Simulation summary

- tetragonal AlCrSbO6 (space group P42nm, #102), (110)-oriented surface, terminated by 3 O, with Al2Cr2Sb2O6 beneath: r2SCAN+U Δz of surface O (positive away from the slab center) -0.01 angstrom